At the PET-OMAD-S (machine-learned potential) level, the W_Nb defect in C2N2NbZr3 (#166) (1 in 4) shows a ΔE_sub of 1.39 eV.